Computed values

compound & system & functional & remark & spin-up minus spin-down s-electron count in the atomic PAW sphere [electrons] & α minus β p-electron population in the atom's PAW sphere [electrons] & d-orbital spin population in the atom's PAW sphere [electrons] \\
\hline
reduced-density amorphous InGaZnO$_4$ (ρ = 5.24 g cm⁻³) & Ga atom (neighbours O at 1.84, 1.84 and 1.89 Å; nearest metal Zn at 2.83 Å; 1.85 Å from the defect) with the most spin in its sphere at an O vacancy holding one H (charge 0; as H on metal; the missing O was bonded to 2 In, 1 Ga and 1 Zn; nearest metals Zn at 1.7 Å, Ga at 1.9 Å, In at 2.3 Å, In at 2.6 Å and In at 3.9 Å) & LAK on r²SCAN geometries & a learned potential made the glass; this form is never the stable one in HSE06 & 0.085 & 0.091 & 0.006 \\